Calculated properties

pristine Cu(111), reaction 2 PC8H18O3* → PC8H18O2* + PC8H17O3* + HO* at a full inhibitor layer of octylphosphonic acid (bound by OctPO3H2 → PC8H18O3* + ½ H2; 5.4 per nm²), simulation cell cross-section 1.48 nm² by r²SCAN+rVV10 (remark: other bonds change too) -> Bader charge of the reacting Cu atom at the transition state 0.04 e, Bader charge of the reacting P atom at the transition state 2.52 e, Bader charge of the reacting O atom at the transition state -1.16 e
pristine W(110), reaction CH3S* + H2O → MeSH + OH* at a full inhibitor layer of methanethiol (bound by MeSH → CH3S* + ½ H2; 8.1 per nm²), simulation cell cross-section 1.48 nm² by rev-vdW-DF2//r²SCAN+rVV10 (remark: r2SCAN+rVV10 missed its lab check on layers' densities and losses; a higher saddle may lie on the way; other bonds change too) -> activation barrier (from the adsorbed state) 1.51 eV, transition-state energy (relative to the separated reactants) 1.27 eV
amorphous MoO3 with 4.1 OH per nm² (a model of molybdenum's native oxide), reaction Ru(PhEt)(Et-chd) → C16H21Ru* + H* (by C-H scission; Ru(PhEt)(Et-chd) = (1-ethyl-1,4-cyclohexadiene)(ethylbenzene)ruthenium), 1.46 nm² cell by rev-vdW-DF2//r²SCAN+rVV10 (remark: r2SCAN+rVV10 missed its lab check on barriers; a lower path may exist; from a constrained structure, not a true saddle; its electronic state is in doubt; one patch of a glass that a learned potential made) -> activation barrier (from the adsorbed state) 1.49 eV, transition-state energy (relative to the separated reactants) -0.36 eV
a-Al2O3 (7.2 OH/nm²), reaction O-[C3H9Si]* + WF6 → O-WF5* + [C3H9Si]F at a full inhibitor layer of (dimethylamino)trimethylsilane (bound by SiMe3(NMe2) + H* → SiC3H9* + C2H7N; 2.7 per nm²), simulation cell cross-section 1.11 nm² by r²SCAN+rVV10 (remark: not checked against measurements; one patch of a glass that a learned potential made; the slab has a lower form) -> transition-state energy (relative to the separated reactants) 0.44 eV, activation barrier (from the adsorbed state) 0.90 eV, reaction energy (from the separated reactants to the adsorbed products) -1.78 eV, reaction energy (from the separated reactants to the separated products) -1.05 eV
H-terminated Si(110) (one H per top-layer Si atom), Mo(CO)6 adsorbed, simulation cell cross-section 1.25 nm² by optB88-vdW//r²SCAN+rVV10 (remark: not checked against measurements) -> molecular adsorption energy (negative if bound) -0.45 eV
pristine Ru(0001), reaction imidazole → N2C3H3* + H* (by N-H scission), simulation cell cross-section 1.01 nm² by r²SCAN+rVV10 -> N-H distance at the transition state (a bond that the reaction breaks) 1.41 Å, lower bound on the transition state's imaginary frequency 1300 cm-1
amorphous HfO2 with 6.7 OH per nm², reaction O-H* + Hf(NMe2)4 → O-Hf(NMe2)3* + HNMe2 (Hf(NMe2)4 = tetrakis(dimethylamido)hafnium) at a full inhibitor layer of butyltrihydroxysilane (bound by Si(nBu)(OH)3 + OH* → SiC4H11O3* + H2O; 4.2 per nm²), less one molecule per cell,, 1.19 nm² cell, gas at 10 Pa by transition-state theory on ωB97M-V//r²SCAN+rVV10 (remark: not checked against measurements; one patch of a glass that a learned potential made; the inhibitors move aside, over an unknown barrier; the reference layer relaxed to a lower form; with estimated vibrations) -> log10 of the net rate per site in s⁻¹, ignoring competing reactions (150 °C) -27.6, log10 of the net rate per site in s⁻¹, ignoring competing reactions (250 °C) -23.4, log10 of the net rate per site in s⁻¹, ignoring competing reactions (350 °C) -20.5
pristine Mo(110), reaction C2H5O* → C2H4O + H* at a full inhibitor layer of ethanol (bound by EtOH → C2H5O* + ½ H2; 5.9 per nm²), simulation cell cross-section 1.54 nm² by transition-state theory on rev-vdW-DF2//r²SCAN+rVV10 (remark: r2SCAN+rVV10 missed its lab check on layers' densities and losses; the initial surface has a lower form; the loss may only thin the layer; with estimated vibrations) -> log10 of the net rate per site in s⁻¹, ignoring competing reactions (150 °C) -0.8, log10 of the net rate per site in s⁻¹, ignoring competing reactions (250 °C) 2.6, log10 of the net rate per site in s⁻¹, ignoring competing reactions (350 °C) 4.9, log10 of the net rate per site in s⁻¹, ignoring competing reactions (450 °C) 6.5